Computed values

At the PBEsol level, AlP (P-6m2) shows a volume of 16.4 Å³ per atom.